1. interface between crystalline MoZrC2 and amorphous HfO2, with 2 interfacial O atoms per nm²: r2SCAN (remark: a learned potential made the glass) work function of the parted electrode 4.609 eV, unrelaxed work of separation 3.275 J/m²
2. interface between largely disordered PtZr and amorphous ZrO2: r2SCAN (remark: a learned potential made the glass) work function of the parted electrode 3.446 eV, unrelaxed work of separation 3.955 J/m²